First-principles data

crystal & space group & case & method & remark & formation energy E$_f$ [eV] \\
\hline
CdSiAsP & #24 & neutral As$_{\mathrm{P}}$, 32-atom cell, chemical potentials of the pure elements & DFT-HSE06 & doubtful: it includes the strain energy of another functional's geometry & 0.1 \\
W$_3$Nb$_5$ & #123 & neutral Va$_{\mathrm{W}}$ (site 1 of 2), Nb-rich limit, 32-atom supercell & rMS-RPBEl & doubtful: it includes the strain energy of another functional's geometry & 2.8 \\
LiSbS$_2$ & #148 & neutral Cu$_{\mathrm{i}}$, 48-atom cell, chemical potentials of the pure elements & DFT-r2SCAN & - & 0.6 \\
Au$_6$Mg & #123 & neutral Va$_{\mathrm{Au}}$ (12-fold site), Mg-rich limit, 28-atom supercell & r2SCAN+SOC & doubtful: it includes the strain energy of another functional's geometry & 0.2 \\
InZn$_2$LaMg & #119 & neutral La$_{\mathrm{In}}$, 25-atom cell, chemical potentials of the pure elements & DFT-r2SCAN & - & 2.0 \\
ordered Sc$_{4.5}$Al$_{1.5}$N & #164 & neutral Va$_{\mathrm{Sc}}$ (13-fold site), 28-atom cell, chemical potentials of the pure elements & AM05 & doubtful: it includes the strain energy of another functional's geometry & 2.5 \\
ordered Hf$_{1.5}$Zr$_{0.5}$Rh & #123 & neutral Zr$_{\mathrm{Hf}}$ (13-fold site), 24-atom cell, chemical potentials of the pure elements & DFT-HSE06 & doubtful: it includes the strain energy of another functional's geometry & 0.0 \\
Pb4Cd3S7 & Cm & neutral H interstitial, 42-atom cell, from the pure elements & DFT-r2SCAN & - & 1.7 \\
ordered GaAs$_{0.75}$Sb$_{0.25}$ & #121 & neutral Va$_{\mathrm{Sb}}$, 40-atom cell, chemical potentials of the pure elements & DFT-PBEsol & - & 3.0 \\
ordered HfTa$_{0.5}$Nb$_{1.5}$N$_3$ & #156 & neutral Va$_{\mathrm{N}}$ (site 3 of 6), 48-atom cell, chemical potentials of the pure elements & r2SCAN+SOC & doubtful: it includes the strain energy of another functional's geometry & 3.3 \\
GaFeZr$_4$ & #124 & neutral Va$_{\mathrm{Zr}}$, 24-atom cell, chemical potentials of the pure elements & r2SCAN+rVV10 & - & 3.0 \\
GaCa$_5$Ge$_2$ & #140 & neutral Va$_{\mathrm{Ga}}$, 32-atom cell, chemical potentials of the pure elements & mBEEF & doubtful: it includes the strain energy of another functional's geometry & 1.0 \\
Nb$_2$PdSe$_6$ & #12 & neutral Nb$_{\mathrm{i}}$, 27-atom cell, chemical potentials of the pure elements & rVV10 & - & 0.6 \\
Cu4Ga3AlSe8 & P1 & neutral Al-on-Cu antisite (site 4 of 4), 32-atom cell, from the pure elements & DFT-HSE06 & doubtful: it includes the strain energy of another functional's geometry & 2.7 \\
ordered Si$_{0.5}$Ge$_{0.25}$Sn$_{0.25}$ & #40 & neutral Va$_{\mathrm{Sn}}$, 32-atom cell, chemical potentials of the pure elements & PET-OMat-S (machine-learned potential) & - & 0.1 \\
Nb$_2$Ti$_2$BaO$_6$ & #123 & neutral O$_{\mathrm{i}}$, 33-atom cell, chemical potentials of the pure elements & DFT-PBEsol & - & -3.4 \\